We ran r2SCAN+rVV10 on the band of the antisymmetric C-H stretch of CH3 bonded to C (mixed with the C-H stretch of CH2 bonded to C and N; the lower in wavenumber of 2 such; 8 modes per cell) at the reacting site after the step Hf(NEtMe)4 → Hf(NEtMe)3* + NEtMe* on bare α-quartz SiO2(0001), closed by siloxane bridges (in-plane cell area of 1.4 nm²) (remark: such values missed their lab check in r2SCAN+rVV10; the product may have lower forms) and found that its harmonic band position averaged over modes with intensities as weights is 3092 cm-1, its anharmonic wavenumber estimated from a Morse potential is 2964 cm-1 and its ω_harm (D in place of H) is 2288 cm-1. When a single Ru adatom on the Ru(0001) surface is calculated with RPBE (remark: the same calculation in r2SCAN+rVV10 missed its lab check on barriers; functionals disagree on its spin), the activation energy for adatom hopping along the easiest direction is 0.524 eV. When a Zn atom (bonded to 4 O; 3.01 Å from the defect) at an O vacancy holding two H (charge 0; as one H on metal and a hydroxyl; the missing O was bonded to 3 In; nearest metals In at 2.0 Å, In at 2.1 Å, In at 2.3 Å, Zn at 3.0 Å and Zn at 3.2 Å) in a-InGaZnO₄ is calculated with DFT-r2SCAN (remark: not checked against measurements; a learned potential made the glass; it may ionize in a larger cell; includes a lasting rearrangement of the glass; with the core hole its sign may differ), the Zn 1s binding energy shift in the initial-state approximation, relative to the Zn mean in the pristine film is -0.07 eV and the initial-state zinc 1s core-electron binding energy minus that of the same atom without the defect is -0.15 eV. We ran transition-state theory on r2SCAN+rVV10 on one Ne atom in amorphous hydrogenated silicon nitride (SiN:H) with 20 atomic percent hydrogen (simulation cell Si₄₄N₆₂H₂₆) (in one cell's bottleneck window, ringed by 9 silicon and 9 nitrogen atoms, centered 1.67 Å from the nearest atom of the unperturbed matrix, closest approach 2.04 Å between neon and hydrogen) (remark: not checked against measurements; the glass is a bond-switching model; uncertain by an order of magnitude or more; a real film may be far more permeable) and found that its log10 permeability coefficient (mol m⁻¹ s⁻¹ Pa⁻¹) for that cell at 25 °C, dilute gas is -22.3, its log10 permeability coefficient (mol m⁻¹ s⁻¹ Pa⁻¹) for that cell at 200 °C, dilute gas is -19.2 and its log10 permeability coefficient (mol m⁻¹ s⁻¹ Pa⁻¹) for that cell at 400 °C, dilute gas is -17.6. We ran rev-vdW-DF2 on an ordered monolayer of the carboxylic acid C3H6O2 (R-COOH → RCOO* + ½ H2, R = ethyl) on bare TiN(100) (3.2 molecules per nm², 2 per cell) (remark: this kind of calculation missed its lab check) and found that its d_SAM (top uncoated-surface atom to top adsorbate atom, excl. H) is 4.5 Å. When one impact of a neutral 6.8 eV Xe atom on bare Pt(111) (incident at 45° from the normal, on a line that passes 1.61 Å from Pt at the top and 1.20 Å from Pt at the top, slab at 0 K, depths below the host's highest atom, negative above it) is calculated with r2SCAN molecular dynamics (remark: one trajectory, not a mean), the potential energy change ΔV at 108.4 fs along the trajectory is 1.77 eV, the potential energy change ΔV at 133.7 fs along the trajectory is 1.79 eV, the potential energy change ΔV at 187.5 fs along the trajectory is 1.73 eV, the potential energy change ΔV at 239.9 fs along the trajectory is 1.52 eV, the potential energy change ΔV at 316.7 fs along the trajectory is 1.15 eV and the potential energy change ΔV at 368.3 fs along the trajectory is 0.64 eV. When Mg in an interstitial position in diamond cubic Si (minimum-energy configuration at every charge state) is calculated with DFT-HSE06 (remark: one charge would lose its carrier to a band), the transition level ε(1+/0) measured from the VBM is 1.14 eV, the rate of change with pressure of E_T − E_V for the (+1/0) level is -13 meV/GPa and the linear pressure coefficient of E_CBM − ε(+1/0) is -5 meV/GPa. In the lab, Si (Fd-3m) shows a defect level below the conduction band of 0.1075 eV (for Mg, donor, interstitial Mg(0)). We ran DFT-r2SCAN on P in an interstitial position in VSi₂ (P6₂22) (remark: not checked against measurements) and found that its ΔE_f relative to the most stable P site (V-rich limit set by E_f = 0 for a native defect) is 4.87 eV, its ΔE_f relative to the most stable P site (Si-rich limit set by E_f = 0 for a native defect) is 3.12 eV and its relative formation energy of P (most stable site = 0) at chemical potentials midway between the two limits is 3.99 eV. We ran transition-state theory on r2SCAN+rVV10 on the reaction [C6H6N]* + W(CO)6 → [C6H6N]W(CO)5* + CO at a full inhibitor layer of aniline (bound by aniline + OH* → C6H6N* + H2O; 4.5 per nm²) on OH-terminated amorphous Al₂O₃ (7.2 OH nm⁻²) (1.11 nm² supercell, gas pressure 10 Pa) (remark: not checked against measurements; a structure isn't fully relaxed; from a constrained structure, not a true saddle; one patch of a glass that a learned potential made; the slab has a lower form; with estimated vibrations) and found that its activation energy of the reaction from the adsorbed state, from the local Arrhenius slope at 250 °C is 4.82 eV, its log10 of the prefactor of the reaction from the adsorbed state in s⁻¹ at 250 °C is 12.1, its decadic logarithm of the rate coefficient in s⁻¹ for reaction out of the adsorbed state at 250 °C is -34.3 and its log10 of the reaction probability per impingement at T = 250 °C is -48.6. We ran r2SCAN + Landauer transport on the fcc Rh(111) / Rh2Si-terminated MnP-type RhSi(101) junction (listed from the bottom up, matched at 12:3 surface cells, strained by up to 2.4%, close-packed rows parallel) (remark: this method missed its lab check on sharp joins of pure metals; an idealized interface; may not be converged; sensitive to the cell, as the crystal has few channels; it has moments that may be an artifact) and found that its area-normalized resistance is 5.54 fΩ m², its R̄ (incident from bottom Rh) is 94.5 %, its mean reflection probability, electrons incident from upper RhSi is 37.6 % and its Landauer conductance per unit area is 0.1192 ×10¹⁵ S/m². When gaseous PbH3 (name: lead trihydride) is calculated with PBE0-D3(BJ)//ωB97X-D3(BJ) (remark: not checked against measurements), the first vertical ionization energy is 8.34 eV, the AIE is 7.47 eV, the EA (vertical) is 1.53 eV, the EA_adiab is 2.14 eV and the E(neutral) − E(anion) at the anion's equilibrium geometry is 2.57 eV. We ran transition-state theory on optB88-vdW//r2SCAN+rVV10 on the reaction MoOCl3* + H2 → MoHCl3(OH)* (with further changes of bonds) on amorphous HfO₂ (6.7 OH nm⁻²) with co-adsorbed MoOCl₃ and Cl from MoOCl₄ dissociation (1.19 nm² supercell, gas pressure 10 Pa) (remark: not checked against measurements; one patch of a glass that a learned potential made; other bonds change too; the precursor's own reaction is doubtful; the product can fall back, so it assumes a further step that takes 1 s; the reference surface relaxed to a lower form; with estimated vibrations) and found that its log10 of the net turnover frequency in s⁻¹ at 150 °C, neglecting competing reactions is -18.9, its log10 of the net turnover frequency in s⁻¹ at 250 °C, neglecting competing reactions is -14.9, its log10 of the net turnover frequency in s⁻¹ at 350 °C, neglecting competing reactions is -13.4 and its log10 of the net turnover frequency in s⁻¹ at 450 °C, neglecting competing reactions is -13.2. We ran DD-PBE0 on HSE06 geometries on Ti substituting for Si in beta-Si₃N₄ (charge -1, spin 1/2, about Cs symmetry, nucleus: Si with 4 N at 1.67 to 1.74 Å, 2.99 Å from the atom with the most spin, mean of 2 alike) and found that its net spin within the atom's Voronoi cell is 0.007 electrons. When the isolated neutral Al–Cu diatomic system (lowest state found, V(r)/(Z_1Z_2e²/4πε_0r)) is calculated with scalar-relativistic r2SCAN (remark: not checked against measurements), the Coulomb screening factor for atoms 1.1 Å apart is 0.00673, the Coulomb screening factor for atoms 1.2 Å apart is 0.00461, the Coulomb screening factor for atoms 1.3 Å apart is 0.00314, the Coulomb screening factor for atoms 1.4 Å apart is 0.00208, the Coulomb screening factor for atoms 1.5 Å apart is 0.00126 and the Coulomb screening factor for atoms 1.6 Å apart is 0.000619. When the Σ3 (11-1)/(-1-15)[1-10] asymmetric tilt grain boundary in bcc Mo is calculated with DFT-r2SCAN (remark: this method missed its lab check), the grain boundary energy (γ_gb) is 1.083 J/m^2 and the interface excess volume per area is 0.10 Å. We ran r2SCAN-D4//ωB97X-D3(BJ) on the reaction BCl₂(OH)(g) → BCl₂(g) + OH(g) (remark: not checked against measurements) and found that its dissociation energy at 0 K is 6.03 eV.